Mn3Nb6O11 [P-3m1] by PBE → atomic volume 12.3 Å³/atom